Calculated properties

[r2SCAN+U+rVV10] FeH10C8O12 (P-1, #2): occupation n_2p per O atom = 4.8, occupied O 2p band center relative to the valence band maximum = -5.54 eV
[r²SCAN] LaPd2Al2 (P4/nmm): occupation n_5d per La atom = 2.1, normalized first moment of the occupied La 5d projected density of states about E_F = -2.32 eV, occupation n_4f per La atom = 0.1, normalized first moment of the occupied La 4f projected density of states about E_F = -1.94 eV, occupation n_4d per Pd atom = 9.3, normalized first moment of the occupied Pd 4d projected density of states about E_F = -3.64 eV